Simulation summary

[r2SCAN meta-GGA] tetragonal Hg₄Se₃S in P4̄m2: formation energy = -0.24 eV per atom
[r2SCAN meta-GGA] Fe3Ga2 in R-3m: formation energy = -0.06 eV per atom
[r2SCAN meta-GGA] orthorhombic VGaO₄ in Cmcm: formation energy = -2.33 eV per atom
[vdW-DF-cx] stannite InZn₂CuS₄: formation energy = -0.66 eV per atom
[rev-vdW-DF2] rhombohedral Bi₄Te₅S in R3̄m: formation energy = -0.26 eV per atom
[r2SCAN meta-GGA] η-Fe₂C: formation energy = 0.20 eV per atom [experiment: Fe2C (phase not stated): formation enthalpy = 0.0712 eV/atom (298 K)]
[DFT (PBEsol)] Sc2Mo in P4/nmm: formation energy = 0.02 eV per atom
[HSE06 hybrid DFT] monoclinic Ga₂Sr₃Ge₄O₁₄ in C2: formation energy = -2.23 eV per atom
[r2SCAN meta-GGA] Sc3O4Cl in Cmcm: formation energy = -3.62 eV per atom
[r2SCAN meta-GGA] GaAlN2 in P3m1: formation energy = -1.13 eV per atom
[r2SCAN meta-GGA] full-Heusler Ni2HfSn in Fm-3m: formation energy = -0.48 eV per atom
[r2SCAN meta-GGA] tetragonal Hg₁₀Pt₃Cs₄ in I4/mmm: formation energy = -0.33 eV per atom
[r2SCAN meta-GGA] PdAs in P-3m1: formation energy = -0.23 eV per atom
[r2SCAN meta-GGA] orthorhombic Ni₇Ge₄ in Imm2: formation energy = -0.24 eV per atom
[r2SCAN meta-GGA] tetragonal Pa₃Ni₂B₂N₃ in I4/mmm: formation energy = -1.25 eV per atom
[rev-vdW-DF2] trigonal Bi₂Pb₂Se₅ in P3̄m1: formation energy = -0.46 eV per atom
[r2SCAN+U] CuNiMnO4 in Imma: formation energy = -1.36 eV per atom
[r2SCANh] B20 RuGe: formation energy = -0.36 eV per atom
[r2SCAN meta-GGA] monoclinic Al₂Zn₂S₅ in P2₁: formation energy = -1.15 eV per atom
[r2SCAN+rVV10] cubic ZnCd₃Se₄ in P4̄3m: formation energy = -0.74 eV per atom
[r2SCAN meta-GGA] orthorhombic CoFeB in Fmmm: formation energy = -0.21 eV per atom
[r2SCAN meta-GGA] orthorhombic RhY₃ in Pnma, NM calculation: formation energy = -0.51 eV per atom
[r2SCAN meta-GGA] trigonal Sc₃SiTe₂ in P3̄m1: formation energy = -1.16 eV per atom
[HSEsol] tetragonal Ga₂GeS in I4̄2d: formation energy = -0.36 eV per atom